Q: What does PET-OMAD-S (machine-learned potential) give for In$_2$SnO$_5$ (space group Cmcm, #63)?
A: The lowest Γ-point phonon frequency excluding acoustic modes (imaginary reported as negative) is 84.67 cm-1.

Q: What does PBEsol give for InAu$_2$ZnAl (space group P3m1, #156)?
A: The lowest Γ-point phonon frequency excluding acoustic modes (imaginary reported as negative) is 45.03 cm-1.

Task: estimate the HISS result for MgScPtAu (space group F-43m).
Answer: lowest Γ-point phonon frequency excluding acoustic modes (imaginary reported as negative) 63.01 cm-1

Q: What does PBEsol give for TiAuGa (space group F-43m)?
A: The lowest Γ-point phonon frequency excluding acoustic modes (imaginary reported as negative) is 181.8 cm-1 and the signed birefringence (n$_ε$ − n$_ω$) is 0.000.

Task: estimate the optB88-vdW result for In$_2$ZrF$_6$ (space group P$\bar{3}$m1, #164).
Answer: lowest Γ-point phonon frequency excluding acoustic modes (imaginary reported as negative) 35.62 cm-1

Q: What does PBEsol give for CaIrO3-type MgSiO$_3$ (sheared by +2.25% between the [010] and [100] axes)?
A: The lowest Γ-point phonon frequency excluding acoustic modes (imaginary reported as negative) is 203.3 cm-1.

Q: What does r²SCAN give for PtCu3 (space group R-3m) (on the lattice of PtNi3)?
A: The lowest Γ-point phonon frequency excluding acoustic modes (imaginary reported as negative) is 70.97 cm-1.

Task: estimate the PBEsol result for HfAlSe (space group P4/nmm).
Answer: lowest Γ-point phonon frequency excluding acoustic modes (imaginary reported as negative) 81.96 cm-1

Task: estimate the PBEsol result for CdGa$_2$O$_4$ (space group Fd$\bar{3}$m, #227) (constrained to the CdIn$_2$O$_4$ lattice).
Answer: lowest Γ-point phonon frequency excluding acoustic modes (imaginary reported as negative) 83.94 cm-1 and signed birefringence (n$_ε$ − n$_ω$) 0.000

Task: estimate the PBEsol result for brownmillerite Sr2In2O5 (space group Ima2) (-1.2% biaxial strain in the (100) plane).
Answer: lowest Γ-point phonon frequency excluding acoustic modes (imaginary reported as negative) 57.79 cm-1

Task: estimate the HSE06 result for Al4Pb (space group I4/m).
Answer: lowest Γ-point phonon frequency excluding acoustic modes (imaginary reported as negative) 90.22 cm-1

Task: estimate the PBEsol result for PbSiTeO$_6$ (space group P312, #149) (constrained to the PbGeTeO$_6$ lattice).
Answer: lowest Γ-point phonon frequency excluding acoustic modes (imaginary reported as negative) 70.38 cm-1, mean clamped-ion dielectric constant 4.474, long-wavelength refractive index n$_∞$ averaged over polarisation directions 2.115 and signed birefringence (n$_ε$ − n$_ω$) -0.053

Task: estimate the PET-OMat-S (machine-learned potential) result for Nb$_3$Pd$_2$ (space group I4/mmm, #139) (+3% (001) biaxial strain, out-of-plane dimension fixed).
Answer: lowest Γ-point phonon frequency excluding acoustic modes (imaginary reported as negative) 62.23 cm-1

Task: estimate the PBEsol result for Ga$_3$NAs$_2$ (space group I$\bar{4}$m2, #119) (under biaxial strain of +1% in the (001) plane).
Answer: lowest Γ-point phonon frequency excluding acoustic modes (imaginary reported as negative) 65.46 cm-1

Task: estimate the PET-OMat-S+D3(BJ) (machine-learned potential) result for AuSeCl (space group P-1).
Answer: lowest Γ-point phonon frequency excluding acoustic modes (imaginary reported as negative) 48.31 cm-1

Task: estimate the PBEsol result for Ti$_2$ZrMoN$_4$ (space group P$\bar{6}$m2, #187).
Answer: lowest Γ-point phonon frequency excluding acoustic modes (imaginary reported as negative) 120.7 cm-1